Computed values

| crystal | space group | method | maximum spin magnetic moment on a single atom [μB] |
|---|---|---|---|
| cubic MnAuCuAl intermetallic | F-43m | AM05 | 3.641 |